DFT results

Formula & Symmetry & Case & Theory & Remark & Result \\
\hline
CuInSe2 & C2/m & P2/m order with 50% unlike pairs & DFT (r2SCAN) & doubtful: it includes the strain energy of another functional's geometry & energy relative to the ordered R-3m structure 0.012 meV atom⁻¹ \\
MoRu$_{4}$Ti$_{5}$ & P4/mmm & [001], [110] shear strain component = +3% & DFT (r2SCAN) & - & average nearest-neighbor distance 2.624 Å; minimum first-shell coordination distance d$_{min}$ of Ru 2.606 Å; maximum first-shell bond length around ruthenium 2.716 Å \\